Computed values

Formula	Symmetry	Case	Theory	Remark	Result
monoclinic HfO₂	P2₁/c, no. 14	Ti substituting for Hf neighboring a H interstitial defect, q = +1, point group C1	RPBE at r2SCAN's lattice	-	H-O bond distance at the defect site 0.982 Å; H...O separation between the hydrogen of the defect and the closest acceptor it points towards 2.082 Å
InGaZnO₄	P2/m, no. 10	Mg substituting for Zn neighboring a H interstitial defect, Ga/Zn row ordering, q = +1, point group C1	r²SCAN	-	H-O bond distance at the defect site 0.970 Å; H...O separation between the hydrogen of the defect and the closest acceptor it points towards 2.087 Å; total spin moment m_spin 0 μ_B
monoclinic Ga₂O₃	-	Mg substituting for Ga neighboring a H interstitial defect, net charge 0, gallium site of coordination number 6, defect symmetry C1	RPBE at r2SCAN's lattice	-	H-O bond distance at the defect site 0.993 Å; H...O separation between the hydrogen of the defect and the closest acceptor it points towards 1.783 Å
α-quartz SiO₂	P3₂21, no. 154	H interstitial defect, q = +1, point group C1	r²SCAN	may depend on the cell's size and k-points	H-O bond distance at the defect site 0.998 Å; H...O separation between the hydrogen of the defect and the closest acceptor it points towards 1.931 Å; total spin moment m_spin 0 μ_B